Compound; Space group; System; Functional; Remark; Result
stannite-type CdCu2SiTe4; -; under biaxial strain of +3% in the (110) plane; HISS+SOC; -; "theoretical minimum vertical band gap 1.230 eV; total energy per atom referenced to zero strain 15.13 meV atom⁻¹; average of the two in-plane principal stresses (tension taken as positive) 2.798 GPa"
NaMgAs; P-6m2; -; r2SCAN; -; theoretical minimum vertical band gap 1.044 eV
rhombohedral Ga2In5P5As2; R3m, #160; +1.5% equibiaxial strain in (0001), other strain components zero; PBEsol; doubtful: the gap is so narrow that the bands may be crossed or inverted; theoretical minimum vertical band gap 0.056 eV
monoclinic Tl2CaI4; C2/m, #12; -3.6% [010] uniaxial strain; HISS; -; theoretical minimum vertical band gap 3.838 eV